Task: estimate the r²SCAN+rVV10 result for Sc4AuGa3 [#6] (remark: the magnetic order is undecided).
Answer: maximum local moment m_max 0.06 μ_B, magnetization 0.03 T, magnitude of the spin polarization at the Fermi level 6 % and ferromagnetic stabilization energy relative to the lowest competing magnetic order 1 meV per magnetic atom

Task: estimate the r2SCAN result for Sc8FeCu2 [C2/m].
Answer: maximum local moment m_max 1.13 μ_B, magnetization 0.00 T, magnitude of the spin polarization at the Fermi level 0.00 % and ferromagnetic stabilization energy relative to the lowest competing magnetic order -5 meV per magnetic atom

Q: What does r2SCAN give for Ca7Sn16ReO32 [Cm] (remark: the magnetic order is undecided)?
A: The maximum local moment m_max is 0.59 μ_B, the magnetization is 0.01 T and the ferromagnetic stabilization energy relative to the lowest competing magnetic order is 0.0 meV per magnetic atom.

Q: What does r2SCAN give for YFe2B2 [#139] (remark: the magnetic order is undecided)?
A: The maximum local moment m_max is 1.70 μ_B, the magnetization is 0.58 T, the magnitude of the spin polarization at the Fermi level is 7 % and the ferromagnetic stabilization energy relative to the lowest competing magnetic order is 1 meV per magnetic atom.